Compound & Symmetry & experimental value & Functional & Result \\
\hline
tetragonal Ca$_{2}$AgNi$_{2}$V$_{3}$O$_{12}$ & I4$_{1}$/acd, tetragonal & - & r²SCAN+U & volumetric mass density 4.54 g/cm³; decomposition energy ΔE$_{d}$ (compound minus competing phases) -16 meV/atom \\
TiTaReOs & F-43m & - & hybrid DFT (HSE06) & volumetric mass density 16.35 g/cm³; decomposition energy ΔE$_{d}$ (compound minus competing phases) 34 meV/atom \\
cubic CoNi$_{3}$Be$_{4}$ & Im$\bar{3}$m, cubic & - & r²SCAN+rVV10 & volumetric mass density 6.60 g/cm³; decomposition energy ΔE$_{d}$ (compound minus competing phases) -7 meV/atom; cohesive energy per atom 4.83 eV per atom; density of states at the Fermi level 0.14 per eV per atom \\
PdS & P42/mmc & PdS (P42/m): cohesive energy 3.8 eV per atom; PdS (tetragonal, P42/m): density 6.6 g/cm³ (298.15 K) & r²SCAN+rVV10 & volumetric mass density 6.18 g/cm³; decomposition energy ΔE$_{d}$ (compound minus competing phases) 25 meV/atom; cohesive energy per atom 4.21 eV per atom \\
MgInSe2 & P4/mmm & - & DFT (r2SCAN) & volumetric mass density 5.34 g/cm³; decomposition energy ΔE$_{d}$ (compound minus competing phases) 130 meV/atom; cohesive energy per atom 3.24 eV per atom; density of states at the Fermi level 0.24 per eV per atom \\
tetragonal Mg$_{2}$TiWN$_{4}$ & I$\bar{4}$m2, tetragonal & - & DFT (r2SCAN) & volumetric mass density 7.25 g/cm³; decomposition energy ΔE$_{d}$ (compound minus competing phases) 174 meV/atom; cohesive energy per atom 5.55 eV per atom; density of states at the Fermi level 0.28 per eV per atom \\
hexagonal neodymium(III) hydroxide & - & density 4.88 g/cm³ & DFT (r2SCAN) & volumetric mass density 4.84 g/cm³; decomposition energy ΔE$_{d}$ (compound minus competing phases) -53 meV/atom \\
triclinic C$_{17}$H$_{50}$Br & P1, triclinic & - & r²SCAN+rVV10 & volumetric mass density 0.92 g/cm³; decomposition energy ΔE$_{d}$ (compound minus competing phases) 42 meV/atom; cohesive energy per atom 3.86 eV per atom; density of states at the Fermi level 0.04 per eV per atom \\
orthorhombic Sr$_{2}$PtSb$_{2}$ & Cmc2$_{1}$, orthorhombic & - & DFT (r2SCAN) & volumetric mass density 6.69 g/cm³; decomposition energy ΔE$_{d}$ (compound minus competing phases) 69 meV/atom; cohesive energy per atom 3.92 eV per atom \\
orthorhombic Ti$_{2}$SnO$_{6}$ & Pbcn, orthorhombic & - & DFT (r2SCAN) & volumetric mass density 5.33 g/cm³; decomposition energy ΔE$_{d}$ (compound minus competing phases) 19 meV/atom; cohesive energy per atom 6.12 eV per atom \\
trigonal Ag$_{6}$MgGe$_{2}$O$_{6}$ & P$\bar{3}$1m, trigonal & - & DFT (r2SCAN) & volumetric mass density 7.76 g/cm³; cohesive energy per atom 4.11 eV per atom; density of states at the Fermi level 0.061 per eV per atom \\
YCo2Si2 & I4/mmm & - & DFT (PBEsol) & volumetric mass density 6.15 g/cm³; decomposition energy ΔE$_{d}$ (compound minus competing phases) -76 meV/atom; density of states at the Fermi level 0.54 per eV per atom \\
trigonal GaGeCN & P3m1, trigonal & - & DFT (r2SCAN) & volumetric mass density 5.97 g/cm³; decomposition energy ΔE$_{d}$ (compound minus competing phases) 219 meV/atom; cohesive energy per atom 4.87 eV per atom \\
zinc-blende ruthenium carbide & - & - & DFT (r2SCAN) & volumetric mass density 8.07 g/cm³; decomposition energy ΔE$_{d}$ (compound minus competing phases) 367 meV/atom; cohesive energy per atom 6.59 eV per atom \\
orthorhombic BaGeSi & Pmn2$_{1}$, orthorhombic & - & DFT (r2SCAN) & volumetric mass density 4.38 g/cm³; decomposition energy ΔE$_{d}$ (compound minus competing phases) 1 meV/atom; cohesive energy per atom 4.07 eV per atom \\
CaSO4 & I-42m & CaSO4 (CaSO4 II (anhydrite), Cmcm): density 2.96 g/cm³; CaSO4 (Cmcm): cohesive energy 2887.8 kJ/mol (298 K, enthalpy of atomisation at 298.15 K) & r²SCAN+rVV10 & volumetric mass density 3.06 g/cm³; decomposition energy ΔE$_{d}$ (compound minus competing phases) 19 meV/atom; cohesive energy per atom 5.21 eV per atom \\